Calculated properties

HSE run on ordered SbTeSe0.75S0.25 in P1 finished: theoretical VBM–CBM gap = 0.0 eV
GGA-PBEsol run on ScCuHf2N4 in Cmcm finished: density = 9.576 g/cm³, average nearest-neighbour interatomic distance = 2.055 Å, length of lattice vector a = 3.148 Å, b-axis length = 10.45 Å, lattice constant c = 11.00 Å, ⟨dNN⟩ (Sc site, 2-fold coordination) = 2.150 Å
HSE run on NiNb2O6 in Cmmm (remark: not the ground state) finished: magnetic moment per atom = 0.2 μB/atom
HSE run on RbMg4Bi3 in P4/mmm (remark: doubtful: it includes the strain energy of another functional's geometry) finished: heat of formation = -0.5 eV atom⁻¹
GGA-PBEsol run on Ti in Fm-3m finished: D(E) averaged from about 0.2 eV below to about 0.2 eV above EF = 1.654 states/eV per atom, mean Fermi velocity ⟨vF⟩ = 3.547 10⁵ m/s, Voigt–Reuss–Hill shear modulus = 36.84 GPa, Young's modulus (Voigt–Reuss–Hill average) = 99.82 GPa, c11 = 139.7 GPa, c12 = 101.9 GPa [lab value: Ti (P63/mmc): shear modulus = 43.8 GPa (293 K), Young's modulus = 110 GPa (annealed)]
r²SCAN run on ordered Sn2CTe0.5Se0.5 in P-6m2, P = 9 GPa finished: relative volume change = -8.505 %
rev-vdW-DF2 run on NbWMoS6 in P3m1 finished: D(E) averaged from about 0.2 eV below to about 0.2 eV above EF = 0.303 states/eV per atom
optB88-vdW run on SrSe2 in C2/c finished: volume = 29 A^3/atom
CHGNet 0.3.0 (machine-learned potential) run on Rb3CrO4 in I-42m finished: lowest zone-center optical phonon frequency (negative if imaginary) = -74.42 1/cm
GGA-PBEsol run on MgAgZn2S4 in Ama2 finished: Debye temperature from elastic constants = 257.3 K
MACE-MPA-0 (machine-learned potential) run on Pb2BiNbO6 in C2/m (remark: without LO-TO splitting) finished: highest phonon wavenumber at q = 0 (without LO–TO splitting) = 676 1/cm
r²SCAN run on FeCu2Al4 in R3m finished: heat of formation = -0.2 eV atom⁻¹
MACE-MPA-0 (machine-learned potential) run on HfV4C4P in I4/mmm (remark: without LO-TO splitting) finished: highest phonon wavenumber at q = 0 (without LO–TO splitting) = 655 1/cm
rev-vdW-DF2 run on Sr2Ag2SeTeF2 in Cmm2 (remark: doubtful: it includes the strain energy of another functional's geometry) finished: heat of formation = -2.0 eV atom⁻¹
GGA-PBEsol run on Mg5Au3 in Cmmm finished: volume = 18 A^3/atom
HSE run on ordered Mg0.25Hg0.75Se0.75Te0.25 in P3m1, +3% (11-20) biaxial strain finished: theoretical VBM–CBM gap = 0.0 eV